Calculated properties

| Compound | Case | Method | Remark | Result |
|---|---|---|---|---|
| amorphous InGaZnO4 (cooled at 3 K/ps) | O atom (bonded to 2 In and 1 Zn; 3.73 Å from the defect) at interstitial H (charge -1; as a hydroxyl; nearest metals Ga at 2.4 Å, In at 2.5 Å, Zn at 2.6 Å, In at 2.6 Å and Ga at 3.5 Å) | LAK on r²SCAN geometries | such values missed their lab check; a learned potential made the glass; metals trap two of the electrons, and in HSE06 such forms are almost never as stable as charge +1; includes a lasting rearrangement of the glass | electric quadrupole coupling constant C_Q of the O-17 nucleus 4.62 MHz |
| amorphous In-Ga-O with In:Ga = 1:1 | O atom (bonded to 1 In and 2 Ga; 3.36 Å from the defect) at interstitial H (charge +1; as a hydroxyl; nearest metals In at 2.6 Å, In at 2.7 Å, Ga at 2.8 Å, In at 2.8 Å and Ga at 2.9 Å) | HSE06 on r²SCAN geometries | such values missed their lab check; a learned potential made the glass | electric quadrupole coupling constant C_Q of the O-17 nucleus 6.08 MHz |
| amorphous In-Ga-Zn-O (In:Ga:Zn = 2:2:1) | O atom (bonded to 1 In, 1 Ga and 1 Zn at 1.81 to 2.12 Å), undefected host, quenched structure no. 3 | r2SCAN | such values missed their lab check; a learned potential made the glass | electric quadrupole coupling constant C_Q of the O-17 nucleus 4.97 MHz; electric field gradient asymmetry parameter 0.89 |
| amorphous In-Ga-Zn-O (In:Ga:Zn = 1:2:1) | O atom (bonded to 3 Ga; to 3 Ga and 1 Zn without the defect; 3.97 Å from the defect) at interstitial H (charge +1; as a hydroxyl; nearest metals Zn at 2.3 Å, Ga at 2.5 Å, In at 2.7 Å, Zn at 2.8 Å and Ga at 3.0 Å) | r2SCAN | such values missed their lab check; a learned potential made the glass; includes a lasting rearrangement of the glass | electric quadrupole coupling constant C_Q of the O-17 nucleus 6.04 MHz; electric field gradient asymmetry parameter 0.12 |
| amorphous In-Ga-O with In:Ga = 3:1 | O atom (bonded to 3 In; to 4 In without the defect; 3.11 Å from the defect) at an O vacancy holding one H (charge -1; as H on metal; the missing O was bonded to 3 In and 1 Ga; nearest metals In at 2.1 Å, Ga at 2.2 Å, In at 2.5 Å, In at 2.7 Å and In at 3.7 Å) | LAK on r²SCAN geometries | such values missed their lab check; a learned potential made the glass; it may ionize in a larger cell; metals trap two of the electrons, and in HSE06 such forms are almost never as stable as charge +1 | electric quadrupole coupling constant C_Q of the O-17 nucleus 4.01 MHz |
| amorphous Ga-Zn-O with Ga:Zn = 5:1 | O atom (bonded to 2 Ga and 1 Zn; 3.90 Å from the defect) at an O vacancy holding one H (charge +1; as H on metal; the missing O was bonded to 3 Ga; nearest metals Ga at 1.8 Å, Ga at 2.2 Å, Ga at 2.4 Å, Ga at 3.3 Å and Ga at 3.5 Å) | HSE06 on r²SCAN geometries | such values missed their lab check; a learned potential made the glass; the sign means little, as η is near 1 | electric quadrupole coupling constant C_Q of the O-17 nucleus -5.24 MHz |
| Ga₂O₃ in the amorphous phase | O atom (bonded to 3 Ga; 3.50 Å from the defect) at an O vacancy (charge 0; the missing O was bonded to 3 Ga; nearest metals Ga at 1.6 Å, Ga at 1.6 Å, Ga at 1.9 Å, Ga at 3.4 Å and Ga at 3.5 Å) | HSE06 on r²SCAN geometries | such values missed their lab check; a learned potential made the glass | electric quadrupole coupling constant C_Q of the O-17 nucleus 5.49 MHz |
| amorphous In-Ga-Zn-O (In:Ga:Zn = 3:1:2) | O atom (bonded to 2 In, 1 Ga and 1 Zn; 3.03 Å from the defect) at an O vacancy holding two H (charge +2; as one H on metal and a hydroxyl; the missing O was bonded to 1 In, 1 Ga and 2 Zn; nearest metals Zn at 1.7 Å, Ga at 2.0 Å, Zn at 2.1 Å, In at 3.0 Å and Ga at 3.4 Å) | r2SCAN | such values missed their lab check; a learned potential made the glass; includes a lasting rearrangement of the glass | electric quadrupole coupling constant C_Q of the O-17 nucleus 3.73 MHz; electric field gradient asymmetry parameter 0.81 |
| amorphous In-Ga-Zn-O (In:Ga:Zn = 2:1:1) | O atom (bonded to 2 In, 1 Ga and 1 Zn; to 1 In, 1 Ga and 1 Zn without the defect; 3.18 Å from the defect) at an O vacancy (charge 0; the missing O was bonded to 2 In and 2 Zn; nearest metals Zn at 1.6 Å, Zn at 1.9 Å, In at 2.1 Å, In at 2.5 Å and Ga at 3.4 Å) | LAK on r²SCAN geometries | such values missed their lab check; a learned potential made the glass | electric quadrupole coupling constant C_Q of the O-17 nucleus -3.00 MHz |
| amorphous Ga-Zn oxide (Ga:Zn = 1:2) | O atom (bonded to 1 Ga and 3 Zn; 3.96 Å from the defect) at interstitial H (charge -1; as a hydroxyl; nearest metals Zn at 2.4 Å, Ga at 2.4 Å, Zn at 2.4 Å, Zn at 2.7 Å and Zn at 2.7 Å) | LAK on r²SCAN geometries | such values missed their lab check; a learned potential made the glass; metals trap two of the electrons, and in HSE06 such forms are almost never as stable as charge +1 | electric quadrupole coupling constant C_Q of the O-17 nucleus 2.22 MHz |
| amorphous In-Zn oxide (In:Zn = 2:1) | O atom (bonded to 3 In and 2 Zn at 2.11 to 2.32 Å), defect-free, quenched sample 1 | r2SCAN | such values missed their lab check; a learned potential made the glass; the sign means little, as η is near 1 | electric quadrupole coupling constant C_Q of the O-17 nucleus 1.96 MHz; electric field gradient asymmetry parameter 0.90 |
| amorphous In-Ga-Zn-O (In:Ga:Zn = 5:1:6) | O atom (bonded to 2 In and 1 Zn at 1.93 to 2.19 Å), undefected host, quenched structure no. 3 | r2SCAN | such values missed their lab check; a learned potential made the glass | electric quadrupole coupling constant C_Q of the O-17 nucleus 4.22 MHz; electric field gradient asymmetry parameter 0.72 |
| amorphous In-Zn oxide (In:Zn = 1:1) | O atom (bonded to 3 In and 1 Zn at 2.03 to 2.23 Å), defect-free, quenched sample 1 | r²SCAN with semicore states | such values missed their lab check; a learned potential made the glass | electric quadrupole coupling constant C_Q of the O-17 nucleus 3.17 MHz |
| amorphous In-Ga-Zn-O (In:Ga:Zn = 1:3:6) | O atom (bonded to 2 Ga and 1 Zn; 3.81 Å from the defect) at an O vacancy holding one H (charge -1; as H on metal; the missing O was bonded to 2 Ga and 2 Zn; nearest metals Ga at 1.3 Å, Zn at 1.8 Å, Zn at 2.0 Å, Zn at 3.1 Å and Ga at 3.6 Å) | HSE06 on r²SCAN geometries | such values missed their lab check; a learned potential made the glass; metals trap two of the electrons, and in HSE06 such forms are almost never as stable as charge +1; includes a lasting rearrangement of the glass | electric quadrupole coupling constant C_Q of the O-17 nucleus 4.54 MHz |
| amorphous In-Ga-Zn-O (In:Ga:Zn = 1:1:4) | O atom (bonded to 4 Zn; 3.47 Å from the defect) at an O vacancy (charge 0; the missing O was bonded to 4 Zn; nearest metals Zn at 1.5 Å, Zn at 1.8 Å, Zn at 1.9 Å, Zn at 3.2 Å and Zn at 3.3 Å) | LAK on r²SCAN geometries | such values missed their lab check; a learned potential made the glass; the sign means little, as η is near 1 | electric quadrupole coupling constant C_Q of the O-17 nucleus -1.13 MHz |
| In₂O₃ in the amorphous phase | O atom (bonded to 3 In; 3.33 Å from the defect) at an O vacancy (charge +2; the missing O was bonded to 4 In; nearest metals In at 2.5 Å, In at 2.6 Å, In at 2.6 Å, In at 2.8 Å and In at 3.3 Å) | r2SCAN | such values missed their lab check; a learned potential made the glass | electric quadrupole coupling constant C_Q of the O-17 nucleus 4.16 MHz; electric field gradient asymmetry parameter 0.62 |